Simulation summary

Rb2NaCrF6 in Fm-3m
functional: r2SCAN+U
bulk modulus: 49 GPa

triclinic Gd4CuHf2O12 in P-1, No. 2
functional: r2SCAN
bulk modulus: 158 GPa

orthorhombic Ba2Lu2Se5 in Cmc21, No. 36
functional: r2SCAN
bulk modulus: 41 GPa

tetragonal Sr4BeSb2Te2 in P42/mmc, No. 131
functional: r2SCAN+rVV10
bulk modulus: 38 GPa